{"formula": "orthorhombic Ni2Si", "sg": "Pnma", "case": "vacancy-mediated migration of Re, at a Ni lattice site with a paired Ni vacancy, cell axes ordered b < a < c, rich limits bounded by the pure elements or by spontaneously forming vacancies, no competing compounds included", "xc": "optB86b-vdW on r²SCAN geometries", "remark": "the same calculation in r2SCAN missed its lab check; diffusion in real samples may be far faster", "activation energy of diffusion with equilibrium vacancies, Ni-rich [eV]": 2.80, "activation energy of diffusion with equilibrium vacancies, Si-rich [eV]": 1.99}